{"compound": "Cu2SiTe3", "space_group": "Cm", "method": "r²SCAN", "mean atomic volume [A^3/atom]": 26}
{"compound": "MoRu3Ge4", "space_group": "R3, no. 146", "method": "PET-OMAD-S (machine-learned potential)", "mean atomic volume [A^3/atom]": 14}
{"compound": "Sb2OSTe", "space_group": "C2/m", "method": "rev-vdW-DF2", "mean atomic volume [A^3/atom]": 25}
{"compound": "Y3RhIn2Al3", "space_group": "P-62m", "method": "r²SCAN", "mean atomic volume [A^3/atom]": 22}
{"compound": "β-indium monoselenide", "space_group": "P63/mmc, no. 194", "method": "r2SCAN+D3(BJ)", "mean atomic volume [A^3/atom]": 30}
{"compound": "ordered Ba0.5Sr1.5NiO4", "space_group": "Amm2, no. 38", "method": "GGA-PBEsol", "mean atomic volume [A^3/atom]": 13}
{"compound": "Ca2AlSi", "space_group": "Amm2, no. 38", "method": "r2SCAN+D3(BJ)-ATM", "mean atomic volume [A^3/atom]": 26}
{"compound": "CsRb2Au3SbAs", "space_group": "R3m, no. 160", "method": "HSE", "mean atomic volume [A^3/atom]": 34}